one-shot HSE06 on r2SCAN+rVV10 orbitals and geometries run on slab model of the tetragonal HfO₂ (101) surface (P42/nmc, free-standing, 8 cation layers), reference cell for hkl: 3.6 × 3.6 × 5.2 Å, adsorbate loading per face: 4 H₂O per 45 Å² (remark: not checked against measurements) finished: energy of the crystal that it was cut from relative to the bulk monoclinic (P21/c) phase = 155.5 meV per cation
r2SCAN on r2SCAN+rVV10 geometries run on slab model of the tetragonal Hf₀.₅Zr₀.₅O₂ (112) surface (P42/nmc, free-standing, 8 cation layers), orientation given in the axes of a 3.6 × 3.6 × 5.2 Å cell, Hf planes alternating with Zr planes, 1 HCl per surface, in-plane cell area 37 Å² (remark: not checked against measurements) finished: energy of the crystal that it was cut from relative to the bulk monoclinic (P21/c) phase = 114.1 meV per cation